{"formula": "the aqueous cleavage of the Si-N bond of Si(NH2)3-NH2 (a cluster model of silicon nitride) by water", "case": "3 further explicit waters, in pure water, associative path", "xc": "B3LYP-D4/C-PCM", "remark": "this method missed its lab check; ωB97M-V's Si-N barriers are far below those from measured etch rates", "free energy difference at 25 °C between the two points that fix the ωB97M-V barrier (upper minus lower) [kJ mol⁻¹]": 72.3}
{"formula": "amorphous MoO3 with 4.1 OH per nm² (a model of molybdenum's native oxide)", "case": "reaction BuPO3H2 → O2P(OH)Bu* + H* (by O-H scission; BuPO3H2 = butylphosphonic acid), 1.46 nm² cell", "xc": "ωB97M-V//r2SCAN+rVV10", "remark": "not checked against measurements; one patch of a glass that a learned potential made; the path is probably at a poor site", "reaction energy to the adsorbed products, relative to the separated reactants [eV]": -1.43}
{"formula": "non-crystalline Ga-Zn oxide of metal composition Ga:Zn = 1:5", "case": "hydroxyl's O at interstitial H (charge -1; with two electrons trapped on metals)", "xc": "LAK ΔSCF on r2SCAN geometries", "remark": "a learned potential made the glass; some sites may ionize in a larger cell; most sites include a lasting rearrangement of the glass; most sites are probably less stable than at charge +1", "1σ width of the O 1s core-level shift (CLS) distribution for 8 sites [eV]": 0.53}
{"formula": "a-Si3N4 with an areal density of 4.3 per nm² for NH2 and 4.3 per nm² for NH", "case": "tricarbonyl(trimethylenemethane)ruthenium adsorbed on a full inhibitor layer of butanal (bound by butanal → C4H8O*; 0.9 per nm²), 1.16 nm² surface unit cell", "xc": "HSE06-D3(BJ)//r2SCAN+rVV10", "remark": "not checked against measurements; one patch of a glass that a learned potential made; the slab has a lower form", "non-dissociative adsorption energy (negative if bound) [eV]": -0.82}
{"formula": "palladium monosilicide (PdSi)", "sg": "No. 62", "case": "single Si self-diffusion hop by the vacancy mechanism, hop length 2.76 Å, hop vector (-0.35, -0.5, -0.14) in units of the lattice vectors a, b, c", "xc": "PBEsol", "remark": "not checked against measurements", "energy barrier Eb [eV]": 0.94}
{"formula": "amorphous-phase SiO2", "case": "reaction Si-O + HCl → Si-Cl + H-O of one molecule with one Si-O bond, at a typical Si–O–Si linkage of 142°, breaking bond 1.62 Å, target Si bonded to 4 O, leaving O to 2 Si", "xc": "transition-state theory on r2SCAN+rVV10", "remark": "not checked against measurements; a learned potential made the glass; may be several orders of magnitude too high; no tunnelling or back reaction", "log₁₀ k (k in s⁻¹, from the reactant complex, 25 °C)": -22.6, "log10 per-bond rate (s⁻¹, equilibrated with 1 bar of gas, 25 °C)": -24.0}
{"formula": "monoclinic hafnia", "case": "sulfur dopant on an oxygen site adjacent to a vacant oxygen site (S_O–Va_O), in the lowest-energy configuration along its migration path", "xc": "HSE06", "remark": "a rival form or path lies close; not checked against measurements", "min eig(Pij), elastic dipole tensor, q = +2, EF − E_VBM = 0 (positive for expansion) [eV]": 6.0, "intermediate principal value of the elastic dipole tensor (positive = expansive) for charge state +2, Fermi level at the VBM [eV]": 11.9, "P_max(q = +2, EF = E_VBM), largest eigenvalue of the elastic dipole tensor (positive = expansion) [eV]": 16.1}
{"formula": "thermal atomic layer deposition of molybdenum on Mo(110) from Mo(ethylbenzene)2 with (CH3)3CNH2 as the co-reactant", "case": "doses: 10 Pa for 2 s then 100 Pa for 10 s, with 5 s purges, PhEt: ethylbenzene", "xc": "a mean-field microkinetic model on rev-vdW-DF2 (worse than guessing on published processes)", "remark": "this model missed its lab check; the model has no sink for the precursor's carbon, so any that stays limits growth; no growth of Mo, with solid MoC favoured; that may be false, as this functional puts deposition too far uphill", "net GPC (Mo, 100 °C) [atoms/nm²]": 0.00}
{"formula": "nitrogen-containing SiO2 on the (001) surface of silicon", "case": "Si atom (bonded to 2 O at 1.62 to 1.64 Å and 2 N at 1.72 to 1.74 Å; 1.2 Å into the amorphous SiO2 from the interface) in a stack", "xc": "r2SCAN ΔSCF on HSE06 geometries", "remark": "atoms' shifts narrowly missed their lab check; one small model of the interface; the frozen core made Si's shifts 12% too large in test molecules; includes this model's interface dipole", "Si 2p CLS vs. mean BE inside the Si [eV]": 3.33}
{"formula": "aqueous ligand substitution [Hf(OH)4(H2O)2] + C3H6O3 → [Hf(C3H4O3)(OH)2(H2O)3] + H2O", "case": "ligand, in any protonation state: L-lactate", "xc": "ωB97M-V/SMD//B3LYP-D4 with 12 explicit outer waters plus a DLPNO-CCSD(T) correction found without them", "remark": "not checked against measurements, and ωB97M-V/SMD's mean absolute error on binding constants is 1.8 log units", "log Keq at 25 °C": 9.5}
{"formula": "the aqueous cleavage of the Si-O bond of Si(OH)2-O in the ring Si(OH)2O(SiH2O)3 (a cluster model of SiO2) by water", "case": "3 further explicit waters, in pure water, associative path", "xc": "B3LYP-D4/C-PCM", "remark": "this method missed its lab check", "free energy difference at 25 °C between the two points that fix the ωB97M-V barrier (upper minus lower) [kJ mol⁻¹]": 89.1}
{"formula": "perovskite SrTiO3:Nb,N (1 Nb_Ti + 1 N_O per 8 f.u.)", "case": "lowest-energy configuration found, zero stress, space group P1, pseudocubic axes with a ≤ b ≤ c", "xc": "PBEsol on r2SCAN+rVV10 geometries", "remark": "not checked against measurements", "avg. N Born effective charge (BEC, aa component) [e]": -2.13, "⟨Z*bb⟩ of N [e]": -2.17, "mean nitrogen Born dynamical charge along c [e]": -6.51}